Mg3CdTe4 in P-43m, Bi on Cd's site, an ordered alloy
functional: r2SCAN+rVV10 with HSE06 band edges
remark: such peaks were too low in GaN
photoluminescence peak energy for radiative recombination of a valence-band hole with the defect in charge state 0: 1.07 eV